Task: estimate the r2SCAN meta-GGA result for a neutral Se-on-Pt antisite (site 2 of 2) in Zr2Pt3Se10 (P-3m1) (45-atom cell, from the pure elements) (remark: doubtful: it includes the strain energy of another functional's geometry).
Answer: defect formation enthalpy ΔH<sub>f</sub> 2.2 eV

Task: estimate the DFT (PBEsol) result for a neutral Fe vacancy (site 1 of 3) in Ti4Fe3Pd (P4/mmm) (32-atom cell, from the pure elements).
Answer: defect formation enthalpy ΔH<sub>f</sub> 1.3 eV

Q: What does HSE06 hybrid DFT give for neutral Zn<sub>Sb</sub> in FSbSrZn (P4/nmm) (32-atom cell, from the pure elements) (remark: doubtful: it includes the strain energy of another functional's geometry)?
A: The defect formation enthalpy ΔH<sub>f</sub> is 2.5 eV.

Q: What does DFT (PBEsol) give for a neutral P vacancy (site 1 of 3) in Ga4Al2P3Sb3 (Pm) (24-atom cell, from the pure elements)?
A: The defect formation enthalpy ΔH<sub>f</sub> is 2.8 eV.

Task: estimate the DFT-LDA result for a neutral As-on-Al antisite (4-fold site) in In3AlN2As2 (Pm) (32-atom cell, from the pure elements) (remark: doubtful: it includes the strain energy of another functional's geometry).
Answer: defect formation enthalpy ΔH<sub>f</sub> 2.2 eV

Q: What does r2SCAN meta-GGA give for neutral Vac<sub>Ni</sub> (site 1 of 3) in Al<sub>6</sub>CoNi<sub>3</sub>Ru<sub>2</sub> (P3m1) (36-atom cell, from the pure elements)?
A: The defect formation enthalpy ΔH<sub>f</sub> is 0.8 eV.

Q: What does DFT-LDA give for neutral Vac<sub>La</sub> in monazite lanthanum phosphate (24-atom cell, from the pure elements) (remark: doubtful: it includes the strain energy of another functional's geometry)?
A: The defect formation enthalpy ΔH<sub>f</sub> is 15.9 eV.

Task: estimate the HSE06+D3(BJ) result for a neutral Al interstitial in InAlS3 (C2/m) (30-atom cell, from the pure elements) (remark: doubtful: it includes the strain energy of another functional's geometry).
Answer: defect formation enthalpy ΔH<sub>f</sub> -1.1 eV

Task: estimate the r2SCAN+SOC result for neutral Vac<sub>Ga</sub> (next to 6 Ga and 8 Rh) in Ga<sub>3</sub>Rh<sub>4</sub>Sc (Pmmm) (32-atom cell, from the pure elements) (remark: doubtful: it includes the strain energy of another functional's geometry).
Answer: defect formation enthalpy ΔH<sub>f</sub> 1.6 eV

Task: estimate the r2SCAN+D3(BJ) result for neutral Vac<sub>S</sub> (site 4 of 7) in Hf<sub>3</sub>S<sub>7</sub>SeTa (P3m1) (36-atom cell, from the pure elements).
Answer: defect formation enthalpy ΔH<sub>f</sub> 2.9 eV

Q: What does DFT (PBEsol) give for a neutral Ta vacancy in a sheet of Ta2MoS5Se (36-atom cell, from the pure elements) (remark: doubtful)?
A: The defect formation enthalpy ΔH<sub>f</sub> is 6.6 eV.

Q: What does HSE06 hybrid DFT give for neutral Sn<sub>i</sub> in Ag<sub>2</sub>SnTe<sub>3</sub> (Cc) (36-atom cell, from the pure elements) (remark: doubtful: it includes the strain energy of another functional's geometry)?
A: The defect formation enthalpy ΔH<sub>f</sub> is 1.2 eV.

Task: estimate the DFT (PBEsol) result for a neutral Li vacancy in RbLiCdS2 (I-4m2) (25-atom cell, from the pure elements).
Answer: defect formation enthalpy ΔH<sub>f</sub> 3.1 eV

Task: estimate the PET-OMAD-S (machine-learned potential) result for neutral Vac<sub>La</sub> in AgLa<sub>2</sub>Pt<sub>3</sub>Sn<sub>4</sub> (P-4m2) (30-atom cell, from the pure elements).
Answer: defect formation enthalpy ΔH<sub>f</sub> 3.8 eV

Task: estimate the N12 result for neutral H<sub>i</sub> in InZr<sub>2</sub> (P6<sub>3</sub>/mmc) (36-atom cell, Zr-rich) (remark: doubtful: it includes the strain energy of another functional's geometry).
Answer: defect formation enthalpy ΔH<sub>f</sub> -0.3 eV

Task: estimate the DFT (PBEsol) result for neutral Vac<sub>In</sub> (site 2 of 3) in Ag<sub>6</sub>CaIn<sub>6</sub> (C2/m) (26-atom cell, from the pure elements).
Answer: defect formation enthalpy ΔH<sub>f</sub> 1.1 eV

Q: What does DFT (PBEsol) give for neutral Vac<sub>O</sub> (next to 1 Nb and 1 Ta) in K<sub>4</sub>NbO<sub>12</sub>Ta<sub>3</sub> (Im-3m) (40-atom cell, from the pure elements)?
A: The defect formation enthalpy ΔH<sub>f</sub> is 5.8 eV.

Task: estimate the HSE06 hybrid DFT result for neutral O<sub>i</sub> in CoCuLa<sub>2</sub>O<sub>6</sub> (R-3) (40-atom cell, from the pure elements) (remark: doubtful: it includes the strain energy of another functional's geometry).
Answer: defect formation enthalpy ΔH<sub>f</sub> 2.4 eV

Q: What does HSE06 hybrid DFT give for neutral Ga<sub>Zn</sub> in Ca<sub>6</sub>GaZn (I4/mmm) (32-atom cell, from the pure elements) (remark: doubtful: it includes the strain energy of another functional's geometry)?
A: The defect formation enthalpy ΔH<sub>f</sub> is -0.4 eV.

Task: estimate the r2SCAN meta-GGA result for neutral Si<sub>i</sub> in CSi<sub>11</sub> (Pmm2) (48-atom cell, Si-rich).
Answer: defect formation enthalpy ΔH<sub>f</sub> 1.4 eV

Q: What does PET-OMAD-S (machine-learned potential) give for neutral Vac<sub>W</sub> in Si<sub>8</sub>TiW<sub>2</sub>Zr (C222) (24-atom cell, from the pure elements)?
A: The defect formation enthalpy ΔH<sub>f</sub> is 2.8 eV.

Task: estimate the r2SCAN meta-GGA result for a neutral Ta-on-Nb antisite (site 1 of 5) in TaNb5V2C4 (Pm) (24-atom cell, from the pure elements).
Answer: defect formation enthalpy ΔH<sub>f</sub> -0.2 eV

Task: estimate the rVV10 result for a neutral vanadium-on-selenium antisite defect (site 2 of 3) in Mo<sub>3</sub>S<sub>5</sub>Se<sub>3</sub>V (Pm) (24-atom cell, from the pure elements).
Answer: defect formation enthalpy ΔH<sub>f</sub> 2.5 eV

Q: What does rSCAN give for neutral Vac<sub>Si</sub> (site 4 of 7) in Si<sub>7</sub>Sn<sub>5</sub> (Pmm2) (24-atom cell, Sn-rich) (remark: doubtful: it includes the strain energy of another functional's geometry)?
A: The defect formation enthalpy ΔH<sub>f</sub> is 2.6 eV.